Calculated properties

An O atom (bonded to 3 In; 3.58 Å from the defect) at interstitial H (charge -1; as H on metal; nearest metals Zn at 1.7 Å, In at 2.1 Å, Zn at 2.9 Å, In at 2.9 Å and Ga at 3.3 Å) in low-density amorphous InGaZnO$_4$ (4.75 g/cm³) was studied in DFT (r2SCAN) (remark: not checked against measurements; a learned potential made the glass; usually not the lowest form at this charge; without the cell's charged background, about 0.2 eV higher per unit of positive charge; with the core hole its sign may differ), where its initial-state O 1s binding-energy shift (relative to its element's mean in the defect-free film) equals -0.31 eV and its initial-state O 1s binding-energy shift (relative to the same atom without the defect) equals -0.01 eV.

Within DFT (r2SCAN), an O atom (bonded to 1 In and 2 Ga; 2.62 Å from the defect) at an O vacancy holding two H (charge +2; as one H on metal and a hydroxyl; the missing O was bonded to 1 In and 3 Ga; nearest metals Ga at 1.9 Å, Ga at 2.2 Å, Ga at 2.3 Å, In at 2.5 Å and Ga at 3.6 Å) in amorphous indium gallium oxide with an atomic In:Ga ratio of 1:5 (remark: not checked against measurements; a learned potential made the glass; without the cell's charged background, about 0.2 eV higher per unit of positive charge; with the core hole its sign may differ) is found to have an initial-state O 1s binding-energy shift (relative to its element's mean in the defect-free film) of 0.34 eV and an initial-state O 1s binding-energy shift (relative to the same atom without the defect) of 0.41 eV.

Within DFT (r2SCAN), an O atom (bonded to 1 In, 1 Ga and 2 Zn; 3.05 Å from the defect) at interstitial H (charge -1; as a hydroxyl; nearest metals Zn at 2.4 Å, Zn at 2.6 Å, Ga at 2.7 Å, In at 2.8 Å and In at 2.8 Å) in amorphous phase of In-Ga-Zn-O with 4:2:3 cation stoichiometry (remark: not checked against measurements; a learned potential made the glass; metals trap two of the electrons, and in HSE06 such forms are almost never as stable as charge +1; without the cell's charged background, about 0.2 eV higher per unit of positive charge; with the core hole its sign may differ) is found to have an initial-state O 1s binding-energy shift (relative to its element's mean in the defect-free film) of -0.08 eV and an initial-state O 1s binding-energy shift (relative to the same atom without the defect) of -0.06 eV.